Task: estimate the r²SCAN result for PbSrTi$_{2}$O$_{6}$ (P4/mmm) (pressurized to 5 GPa) (remark: doubtful).
Answer: electron effective mass m* 0.65 m0

Task: estimate the PBE result for trigonal K$_{1.5}$Na$_{0.5}$CrO$_{4}$ (-3% uniaxial deformation along [0001], cell otherwise fixed).
Answer: theoretical band gap 2.9 eV

Task: estimate the r²SCAN result for PtPdNi$_{2}$Si$_{4}$ (Pm) (remark: doubtful: it includes the strain energy of another functional's geometry).
Answer: formation enthalpy -0.5 eV per atom

Q: What does PBEsol give for InCu$_{3}$O$_{2}$ (R$\bar{3}$m) (+1.6% (0001) biaxial strain, out-of-plane dimension fixed)?
A: The theoretical band gap is 0.0 eV.